Calculated properties

Formula & Case & Method & Remark & Result \\
\hline
amorphous Al2O3 on amorphous InGa3Zn2O8 & O atom (bonded to 3 Al at 1.80 to 1.89 Å; 4.8 Å into the amorphous Al2O3 from the interface) in a stack & PBEsol ΔSCF on HSE06 geometries & atoms' shifts narrowly missed their lab check; one small model of the interface & O 1s binding energy shift relative to the average inside the amorphous Al$_{2}$O$_{3}$ -0.54 eV; initial-state component of the oxygen 1s chemical shift from the mean peak position inside the amorphous Al$_{2}$O$_{3}$ -0.47 eV; final-state contribution to the O 1s core-level shift relative to the mean line inside the amorphous Al$_{2}$O$_{3}$ -0.07 eV \\
amorphous Al2O3 on amorphous InGaZn4O7 & O atom (bonded to 2 Al at 1.85 to 1.98 Å and 2 Zn at 2.03 to 2.05 Å; 2.2 Å from the defect's centre; 0.3 Å into the amorphous Al2O3 from the interface) at an O vacancy (charge +2; 0.1 Å into the amorphous Al2O3 from the interface) in a stack & HSE06 ΔSCF & atoms' shifts narrowly missed their lab check; one small model of the interface; includes a wider rearrangement of the stack & ΔBE(O 1s) vs. the interior mean of defect-free amorphous Al$_{2}$O$_{3}$ 0.40 eV \\
a-HfO$_{2}$/a-InGaZnO$_{4}$ stack & O atom (bonded to 1 Zn at 1.91 Å and 2 In at 2.04 to 2.14 Å; 5.2 Å from the defect's centre; 5.3 Å into the amorphous InGaZnO4 from the interface) at a Ga vacancy with added 2 H (charge +2; spin moment 1 μB; 2.3 Å into the amorphous InGaZnO4 from the interface) in a stack & HSE06 ΔSCF & atoms' shifts narrowly missed their lab check; one small model of the interface; the mean of any spin-split line; includes a wider rearrangement of the stack; atoms move off their sites & ΔBE(O 1s) vs. the interior mean of defect-free amorphous InGaZnO$_{4}$ -0.53 eV \\
amorphous In-Ga-Zn oxide (In:Ga:Zn = 1:4:1) & O atom (neighbours Ga at 1.84 Å (which has 4 O), Zn at 1.99 Å (4 O), In at 2.11 Å (6 O); 2.58 Å from the defect) at an O vacancy (charge 0; the missing O was bonded to 2 Ga and 1 Zn; nearest metals Ga at 1.5 Å, Ga at 1.6 Å, Zn at 2.2 Å, Zn at 3.6 Å and Zn at 3.6 Å) & HSE06 ΔSCF on r2SCAN geometries & not checked against measurements; a learned potential made the glass & O 1s core-level binding energy shift relative to the O average in the defect-free film -0.34 eV \\
amorphous Si$_{3}$N$_{4}$ surface bearing 4.3 F nm⁻² and 4.3 NH nm⁻² & O atom (in O2; bonded to O) of reacted O3 (split into O (on N) and O2 (on Si)), coverage 0.86 per nm² & r2SCAN ΔSCF on r2SCAN+rVV10 geometries & not checked against measurements; one small patch, and a learned potential made the glass; the surface is metastable, as it has a lower form; other products may be lower; less sure, as electrons probably drifted into a level that the hole pulls down & core-level O 1s binding-energy shift relative to O bonded to 2 O in gaseous O$_{3}$ -10.68 eV; final-state (screening) contribution to the O 1s core-level binding-energy shift relative to O bonded to 2 O in gaseous O$_{3}$ -3.67 eV \\
TiN(001)/a-SiO$_{2}$/TiN(001) stack with 1.7 extra O atoms per nm² & O atom (bonded to 1 Si at 1.62 Å, 1 Al at 1.82 Å and 1 Ti at 2.23 Å; bonded to the added Al; 2.2 Å into the amorphous SiO2 from the electrode's outer plane) at Al on N's site (2.0 Å into the amorphous SiO2 from the electrode's outer plane) in a stack & PBEsol ΔSCF on r2SCAN geometries & atoms' shifts narrowly missed their lab check; one small model of the interface; atoms move off their sites & O 1s core-level shift relative to the same atom in the defect-free structure 1.13 eV; initial-state part of the defect-induced O 1s BE shift (same atom, with vs. without the defect) 0.88 eV; final-state (screening) contribution to the O 1s binding energy shift relative to the same atom in the defect-free structure 0.25 eV \\
a-In–Ga–Zn–O with cation ratio In:Ga:Zn = 3:2:1 & O atom (neighbours Ga at 1.85 Å (which has 4 O), In at 2.15 Å (5 O), In at 2.28 Å (6 O)), defect-free, quenched sample 6 & LAK ΔSCF on r2SCAN geometries & not checked against measurements; a learned potential made the glass & O 1s core-level binding energy shift relative to the O average in the defect-free film 0.04 eV \\
amorphous In-Ga-Zn oxide (In:Ga:Zn = 4:1:1) & O atom (neighbours In at 2.17 Å (which has 6 O), In at 2.19 Å (6 O), In at 2.35 Å (6 O), In at 2.40 Å (5 O); 3.86 Å from the defect) at an O vacancy (charge 0; the missing O was bonded to 4 In; nearest metals In at 1.8 Å, In at 2.0 Å, In at 2.4 Å, In at 2.7 Å and In at 3.6 Å) & LAK ΔSCF on r2SCAN geometries & not checked against measurements; a learned potential made the glass; it may ionize in a larger cell & O 1s core-level binding energy shift relative to the O average in the defect-free film -0.40 eV \\